Within r2SCAN, Y3Sc2SiTe5 [C2/m] (-0.8% biaxial strain in the (010) plane) is found to have an average volume per atom of 29.3 Å³ per atom.